Calculated properties

compound, system, theory, remark, activation energy of the reverse reaction from the separately adsorbed products [eV]
the reaction Si2H6* → 2 SiH3* on Ni-terminated δ-Ni2Si(100) (axes b < a < c) precovered with 2.9 PF3 per nm², 1.05 nm² cell, r2SCAN+rVV10//rev-vdW-DF2, "the same calculation in rev-vdW-DF2 missed its lab check on clean surfaces' barriers; the layer rearranges into a higher form than its reference, and a lower one may exist; the barrier may be too high, as the path starts above the reactants' lowest state; the saddle has no imaginary mode on a rigid slab; the barrier may be too low, as DFT didn't follow the whole path; an earlier saddle may be higher", 1.60
the reaction SiH3Cl* → SiH2Cl* + H* on Si-terminated tetragonal MoSi2(112) precovered with 19.4 Mo per nm², 1.24 nm² cell, optB88-vdW//rev-vdW-DF2, "the same calculation in rev-vdW-DF2 missed its lab check on clean surfaces' barriers; an adsorbed state may be short-lived; the path may rise further; only an estimate, as no saddle converged", 2.32